GaAl7As8 (space group Pmm2) / DFT (PBEsol) / calculated band gap: 1.32 eV
InAl3PAs3 (space group R3m) / DFT-LDA / calculated band gap: 1.33 eV